{"formula": "Ti2InN MAX phase", "case": "P = 6 GPa", "xc": "PBEsol", "DOS near EF (about ±0.2 eV) [states/eV per atom]": 0.504}
{"formula": "Hg6SSe5", "sg": "Cm", "xc": "PET-OMAD-S+D3(BJ) (machine-learned potential)", "cell volume per atom [A^3/atom]": 27.3}
{"formula": "CoNiSi4", "sg": "C2/m", "case": "biaxially strained by +1% in the (001) plane", "xc": "GFN1-xTB (tight binding)", "elastic strain energy [meV/atom]": 0.967, "average in-plane stress (tensile positive) [GPa]": 1.062}
{"formula": "Co3NiSi8", "sg": "R-3m", "case": "uniaxially strained by +1% along [11-20], zero transverse strain", "xc": "PBE", "average nearest-neighbor distance [angstrom]": 2.307, "distance from nickel to the closest atom in its first coordination shell [angstrom]": 2.341, "largest Ni–ligand distance in the first coordination shell [angstrom]": 2.389}
{"formula": "cubic sodium niobium oxide", "xc": "GW (G0W0 from PBE)", "calculated energy gap [eV]": 2.60, "lab value": "band gap = 3.29 eV (cubic perovskite)"}
{"formula": "ordered Ta0.5Nb0.5P", "sg": "Imm2", "xc": "PBEsol", "G_VRH [GPa]": 119.8, "Young's modulus (Voigt–Reuss–Hill average) [GPa]": 302.1, "νH": 0.262, "vL (polycrystal) [km/s]": 6.423, "polycrystalline transverse sound velocity [km/s]": 3.650, "ΘD (elastic) [K]": 484.4}
{"formula": "Gd14Pb3P12", "sg": "R3", "xc": "PBE+U", "cell volume per atom [A^3/atom]": 24.3}
{"formula": "NaH2OCl", "sg": "Cmcm", "case": "at 3 GPa", "xc": "PBEsol", "a-axis lattice constant [angstrom]": 7.719, "cell parameter along the b axis [angstrom]": 7.946, "lattice parameter c [angstrom]": 8.067, "volumetric mass density [g/cm3]": 2.053, "average nearest-neighbor distance [angstrom]": 1.464, "distance from oxygen to the closest atom in its first coordination shell [angstrom]": 0.995}